With HSE06 + one-dimensional multiphonon theory, we obtain for Zn_In in bixbyite indium oxide (Ia-3) (on In bonded to 6 O at 2.19 Å on average, magnetization 1 μB per cell at charge 0 and 0 μB per cell at charge -1, not the lowest-energy form at charge 0) (remark: the same atoms are lower as another defect; other routes probably dominate; such values missed their lab check badly, and real capture can be far faster) a direct multiphonon electron capture cross-section at 300 K, charge state 0 of 2.6e-20 cm², a direct multiphonon electron capture cross-section at 150 K, charge state 0 of 1.5e-20 cm², a direct multiphonon electron capture cross-section at 450 K, charge state 0 of 3.3e-20 cm², an electron capture coefficient C_n at 300 K by direct multiphonon capture, initial charge state 0 of 6.4e-13 cm³/s and a local Arrhenius activation energy of the electron-capture cross-section σ_n at about 300 K, trap charge 0 before capture of 0.02 eV. With r2SCAN + one-dimensional multiphonon theory with HSE06 coupling, we obtain for the S_O–Hᵢ complex in baddeleyite-type hafnium oxide (3-fold Hf-coordinated O site, mean distance 2.08 Å, total magnetic moment 0 μB for q = +3 and 1 μB for q = +2) (remark: it has rearranged away from the named sites; one charge is never the lowest (negative U); the host also self-traps holes; other routes probably dominate; the repulsion is overstated; such values missed their lab check badly, and real capture can be far faster) a direct NMP hole capture cross section, 300 K, charge state +2 of 3.2e-23 cm². Calculations on the P_Ge–P_Ge complex in germanium (total magnetic moment 0 μB for q = +2 and 1 μB for q = +1) with DD-r2SCAN + one-dimensional multiphonon theory with HSE06 coupling (remark: the pair isn't bound at some charges; other routes probably dominate; such values missed their lab check badly, and real capture can be far faster) yield a direct NMP hole capture cross section, 300 K, charge state +1 of 4.3e-23 cm². Calculations on Ba_Zr in monoclinic zirconia (total magnetic moment 1 μB for q = -1 and 0 μB for q = -2) with HSE06 + one-dimensional multiphonon theory (remark: one charge is never the lowest (negative U); the host also self-traps holes; from an extrapolated curve; near or past the s-wave limit, so it only shows fast capture; depends on where the coupling is taken; such values missed their lab check badly, and real capture can be far faster) yield a direct NMP hole capture cross section, 300 K, charge state -2 of 7.2e-14 cm², a direct NMP hole capture cross section, 150 K, charge state -2 of 1.3e-13 cm², a direct NMP hole capture cross section, 450 K, charge state -2 of 5.1e-14 cm², a C_p (300 K, direct multiphonon capture, defect charge q = -2 before capture) of 4.6e-07 cm³/s and an E_a of the hole-capture cross-section σ_p(T) around 300 K (initial charge state q = -2) of -0.02 eV. Calculations on Mg on Si's site next to Si on C's site in 4H-SiC (P63mc) (on the hexagonal site of Si and the quasi-cubic site of C, net spin 2 μB at charge +2 and 1 μB at charge +1, in a metastable form at charge +2) with DD-r2SCAN + one-dimensional multiphonon theory with HSE06 coupling (remark: it has rearranged away from the named sites; one charge is never the lowest (negative U); depends on where the coupling is taken; such values missed their lab check badly, and real capture can be far faster) yield a direct NMP hole capture cross section, 300 K, charge state +1 of 4.4e-18 cm². Calculations on the Se_Si–Te_Si complex in silicon (total magnetic moment 1 μB for q = +1 and 0 μB for q = 0) with r2SCAN + one-dimensional multiphonon theory with HSE06 coupling (remark: depends on the cell's size; other routes probably dominate; such values missed their lab check badly, and real capture can be far faster) yield a direct multiphonon electron capture cross-section at 300 K, charge state +1 of 1e-14 cm². Calculations on the Si_Zn–V_O complex in zinc oxide (total magnetic moment 1 μB for q = +3 and 0 μB for q = +2) with r2SCAN + one-dimensional multiphonon theory with HSE06 coupling (remark: one charge is never the lowest (negative U); the pair isn't bound at some charges; from an extrapolated curve; near or past the s-wave limit, so it only shows fast capture; such values missed their lab check badly, and real capture can be far faster) yield a direct multiphonon electron capture cross-section at 300 K, charge state +3 of 1.1e-11 cm². With r2SCAN + one-dimensional multiphonon theory with HSE06 coupling, we obtain for Ti on Si's site next to interstitial H in β-Si3N4 (P63/m) (net spin 1 μB at charge 0 and 0 μB at charge -1, in a metastable form at charge 0) (remark: a lower electronic state was found; one vibration describes it poorly; near or past the s-wave limit, so it only shows fast capture; such values missed their lab check badly, and real capture can be far faster) a direct multiphonon electron capture cross-section at 300 K, charge state 0 of 4.4e-14 cm². Calculations on Zr_Y in cubic yttrium oxide (Ia-3) (on Y bonded to 6 O at 2.28 Å on average, magnetization 1 μB per cell at charge 0 and 0 μB per cell at charge -1, not the lowest-energy form at charge 0) with HISS + one-dimensional multiphonon theory with HSE06 coupling (remark: such values missed their lab check badly, and real capture can be far faster) yield a direct multiphonon electron capture cross-section at 300 K, charge state 0 of 1.2e-15 cm². Calculations on V_Ti in anatase (titanium dioxide) (M_tot = 2 μ_B at q = 0, M_tot = 1 μ_B at q = -1, metastable state at q = -1) with HISS + one-dimensional multiphonon theory with HSE06 coupling (remark: one charge is never the lowest (negative U); the host also self-traps holes; other routes probably dominate; such values missed their lab check badly, and real capture can be far faster) yield a direct NMP hole capture cross section, 300 K, charge state -1 of 3.3e-17 cm². Calculations on Au_Zn in zinc selenide (total magnetic moment 2 μB for q = +1 and 1 μB for q = 0) with HISS + one-dimensional multiphonon theory with HSE06 coupling (remark: from an extrapolated curve; near or past the s-wave limit, so it only shows fast capture; such values missed their lab check badly, and real capture can be far faster) yield a direct NMP hole capture cross section, 300 K, charge state 0 of 4.4e-14 cm². Calculations on V_Te in cadmium telluride (total magnetic moment 1 μB for q = +1 and 0 μB for q = 0) with DD-r2SCAN + one-dimensional multiphonon theory with HSE06 coupling (remark: one charge is never the lowest (negative U); one vibration describes it poorly; near or past the s-wave limit, so it only shows fast capture; such values missed their lab check badly, and real capture can be far faster) yield a direct multiphonon electron capture cross-section at 300 K, charge state +1 of 1e-12 cm². With r2SCAN + one-dimensional multiphonon theory with HSE06 coupling, we obtain for Ir_Al in aluminum nitride (M_tot = 2 μ_B at q = -2, M_tot = 1 μ_B at q = -3, metastable state at q = -3) (remark: depends on where the coupling is taken; such values missed their lab check badly, and real capture can be far faster) a direct multiphonon electron capture cross-section at 300 K, charge state -2 of 1.3e-19 cm². Calculations on a vacancy of Si in ZrSiO4 (I41/amd) (net spin 0 μB at charge -2 and 1 μB at charge -3, in a metastable form at charge -2) with DD-r2SCAN + one-dimensional multiphonon theory with HSE06 coupling (remark: one charge is never the lowest (negative U); a lower electronic state was found; one vibration describes it poorly; near or past the s-wave limit, so it only shows fast capture; such values missed their lab check badly, and real capture can be far faster) yield a direct NMP hole capture cross section, 300 K, charge state -3 of 2.6e-12 cm². Calculations on Mo_Sn in tetragonal rutile tin dioxide (total magnetic moment 0 μB for q = +2 and 1 μB for q = +1) with HISS + one-dimensional multiphonon theory with HSE06 coupling (remark: other routes probably dominate; depends on where the coupling is taken; such values missed their lab check badly, and real capture can be far faster) yield a direct NMP hole capture cross section, 300 K, charge state +1 of 2.1e-21 cm². With HISS + one-dimensional multiphonon theory with HSE06 coupling, we obtain for V_Al in rhombohedral lanthanum aluminate (R-3c) (total magnetic moment 1 μB for q = -2 and 0 μB for q = -3) (remark: one charge is never the lowest (negative U); from an extrapolated curve; near or past the s-wave limit, so it only shows fast capture; such values missed their lab check badly, and real capture can be far faster) a direct NMP hole capture cross section, 300 K, charge state -3 of 1.8e-13 cm².